Computed values

crystal & space group & system & method & density of states within about 0.2 eV of the Fermi level [states/eV per atom] \\
\hline
TaNbAsP & Imm2 & (100) surface, 11.8 Å film & GGA-PBEsol & 0.454 \\
LaNi2P2 & I4/mmm & (100) surface, 4.0 Å film & GGA-PBE & 0.556 \\